Computed values

Sn2GeSi (space group P-4m2) | GFN1-xTB (tight binding) | bulk modulus B_0 66 GPa